{"formula": "FeCoB", "sg": "Fmmm", "xc": "DFT-PBE", "net moment [μB per atom]": 1.01}
{"formula": "pyrochlore iridate Nd2Ir2O7", "case": "biaxially strained by +4.5% in the (001) plane", "xc": "DFT-PBE", "net moment [μB per atom]": 0.56}
{"formula": "NaNdZr2O6", "sg": "Fm-3m", "case": "20 GPa", "xc": "LAK", "net moment [μB per atom]": 0.30}
{"formula": "Ba2NiMoO6", "sg": "Fm-3m", "case": "in the Sr2NiMoO6 lattice", "xc": "DFT-PBE", "net moment [μB per atom]": 0.20}
{"formula": "CoNiCu", "sg": "I4mm", "xc": "DFT-PBEsol", "net moment [μB per atom]": 0.76}
{"formula": "CaMn2As2", "sg": "P-3m1", "case": "+1% biaxial strain in the (0001) plane", "xc": "DFT-PBE", "net moment [μB per atom]": 0.00}
{"formula": "VAg3", "sg": "Pm-3m", "case": "uniaxially strained by +0.5% along [111]", "xc": "DFT (LDA)", "net moment [μB per atom]": 0.84}
{"formula": "CrTiCN", "sg": "Cm", "case": "biaxially strained by +0.75% in the (001) plane", "xc": "DFT-PBEsol", "net moment [μB per atom]": 0.00}
{"formula": "zinc blende vanadium nitride", "xc": "DFT-PBEsol", "remark": "not the ground state", "net moment [μB per atom]": 0.07}
{"formula": "RbFe2S3", "sg": "Cmcm", "case": "uniaxially strained by +0.8% along [100]", "xc": "DFT-PBE", "net moment [μB per atom]": 0.16}
{"formula": "MnFeSe2", "sg": "P-3m1", "case": "uniaxially strained by -0.8% along [0001]", "xc": "DFT-PBE", "net moment [μB per atom]": 1.25}
{"formula": "RuWO5", "sg": "I4mm", "xc": "DFT (LDA)", "net moment [μB per atom]": 0.00}